Formula  Symmetry  System  Method  Result
LaLuO3  Pnma  -3% uniaxial strain along [010]  SevenNet-l3i5 (machine-learned potential)  ΔE vs. the undeformed cell 6.841 meV per atom; σ_uniaxial (tensile > 0) -5.072 GPa
GeSiC2  R3m  +1% biaxial strain in the (11-20) plane, other dimensions held  optB88-vdW  ΔE vs. the undeformed cell 3.430 meV per atom; mean in-plane stress σ∥ (positive = tensile) 4.756 GPa